DFT results

| formula | system | method | remark | result |
|---|---|---|---|---|
| aqueous species Ge(C6H4O2)(OH)3⁻ | trigonal bipyramidal, singlet, ligand bound by 2 phenolic O; ligand, in any protonation state: catecholate | ωB97M-V/SMD//B3LYP-D4 with no outer waters | - | IAO partial charge of Ge 1.70 e; intrinsic atomic orbital charge on the catecholate ligand -1.17 e; IAO charge per coordinated OH group (avg.) -0.51 e; max q_IAO(H) 0.401 e |
| amorphous In-Ga-Zn-O (In:Ga:Zn = 2:1:1) | In atom (bonded to 6 O at 2.09 to 2.27 Å), melt-quench model no. 7, without defects | HSE06 on r2SCAN geometries | such values missed their lab check, which had only other elements; a learned potential made the glass | quadrupole coupling constant C_Q of ¹¹⁵In -120 MHz |